Simulation summary

When Ti on the Ta site in CaTa2O(P4O13)(P2O7) (C2/m, #12) (on the 4g position, fractional coordinates 0, 0.24, 0) is calculated with r2SCAN with HSE06 band edges (remark: further charges may be stable), the number of unpaired electrons in the 0 charge state is 1 and the number of unpaired electrons in the -1 charge state is 0.00.
When a Ca self-interstitial in cubic inverse perovskite Ca3GeO is calculated with r2SCAN with HSE06 band edges (remark: further charges may be stable), the number of unpaired electrons in the +2 charge state is 0.00 and the number of unpaired electrons in the +1 charge state is 1.
When S vacancy in 3R-MoS2 (R3m) (site 3a at 0 0 0.42) is calculated with r2SCAN+rVV10 with HSE06 band edges, the number of unpaired electrons in the 0 charge state is 0.00 and the number of unpaired electrons in the -1 charge state is 1.
When N on F's site in Ca2NF (Fd-3m) is calculated with r2SCAN with HSE06 band edges (remark: further charges may be stable), the number of unpaired electrons in the -1 charge state is 1 and the number of unpaired electrons in the -2 charge state is 0.00.
When W on the Nb site in Li7NbO6 (R3, #146) is calculated with r2SCAN with HSE06 band edges (remark: The perfect crystal gains by a distortion that a defect or a carrier set off in another calculation, so it is probably unstable at 0 K, and these numbers are for the undistorted form), the number of unpaired electrons in the +1 charge state is 0.00, the number of unpaired electrons in the 0 charge state is 1 and the number of unpaired electrons in the -1 charge state is 2.
When an interstitial K atom in baddeleyite-type HfO2 is calculated with r2SCAN with HSE06 band edges (remark: further charges may be stable), the number of unpaired electrons in the +1 charge state is 0.00 and the number of unpaired electrons in the 0 charge state is 1.
When Mg on the Ga site in Ga2AlN3 (Imm2, #44) is calculated with r2SCAN with HSE06 band edges (remark: further charges may be stable), the number of unpaired electrons in the 0 charge state is 1 and the number of unpaired electrons in the -1 charge state is 0.00.
We ran r2SCAN+rVV10 with HSE06 band edges on Te on the I site in ScI3 (R-3, #148) and found that its number of unpaired electrons in the +1 charge state is 0.00, its number of unpaired electrons in the 0 charge state is 1 and its number of unpaired electrons in the -1 charge state is 0.00.